Calculated properties

When Pt thermal ALD process Pt(CH2CHCH2)2/CH3CH2I/H2 on Pt(111) (doses: 10 Pa for 2 s then 100 Pa for 10 s then 100 Pa for 10 s, with 5 s purges) is calculated with a mean-field microkinetic model on optB88-vdW//rev-vdW-DF2 (worse than guessing on published processes) (remark: this model missed its lab check; the precursor already loosens a ligand as it lands; the model has no sink for the precursor's carbon, so any that stays limits growth; no sign that the precursor is stable; near this end, growth that counts as self-limited may still rise with the dose), the ALD process window, max. temperature (50–400 °C scanned) is 275 °C.

When thermal ALD of Co on Co(0001) using Co(CH2CHCH2)(CO)3 and HCHO (doses: 10 Pa for 2 s then 100 Pa for 10 s, with 5 s purges) is calculated with a mean-field microkinetic model on RPBE//rev-vdW-DF2 (worse than guessing on published processes) (remark: this model missed its lab check; the model has no sink for the precursor's carbon, so any that stays limits growth; no sign that the precursor is stable; saturation is unsure, as dense layers rebuild the surface), the ALD process window, max. temperature (50–400 °C scanned) is 400 °C.

We ran a mean-field microkinetic model on optB88-vdW//rev-vdW-DF2 (worse than guessing on published processes) on thermal ALD of Ir on Ir(211) from Ir(hfac)(CO)2, then H2O (doses: 10 Pa for 2 s then 100 Pa for 10 s, with 5 s purges, hfac: hexafluoroacetylacetonate) (remark: this model missed its lab check; every site acts as a step edge in the model; the precursor already loosens a ligand as it lands; the model has no sink for the precursor's carbon, so any that stays limits growth; no sign that the precursor is stable) and found that its ALD process window, max. temperature (50–400 °C scanned) is 400 °C.

When W thermal ALD process W(C6H6)2/O2/NH3 on W(110) (doses: 10 Pa for 2 s then 100 Pa for 10 s then 100 Pa for 10 s, with 5 s purges) is calculated with a mean-field microkinetic model on optB88-vdW//rev-vdW-DF2 (worse than guessing on published processes) (remark: this model missed its lab check; the model has no sink for the precursor's carbon, so any that stays limits growth; no sign that the precursor is stable; saturation is unsure, as dense layers rebuild the surface), the ALD process window, max. temperature (50–400 °C scanned) is 400 °C.

We ran a mean-field microkinetic model on RPBE//rev-vdW-DF2 (worse than guessing on published processes) on thermal atomic layer deposition of ruthenium on the Ru(10-11) surface with Ru(tmm)(CO)3 followed by O3 and then H2 (doses: 10 Pa for 2 s then 100 Pa for 10 s then 100 Pa for 10 s, with 5 s purges, tmm: trimethylenemethane) (remark: this model missed its lab check; the model has no sink for the precursor's carbon, so any that stays limits growth; no sign that the precursor is stable; saturation is unsure, as dense layers rebuild the surface) and found that its ALD process window, max. temperature (50–400 °C scanned) is 400 °C.